DFT results

[r2SCAN+rVV10] Co5Al2Te3 (P3m1, No. 156): calculated band gap = 0.00 eV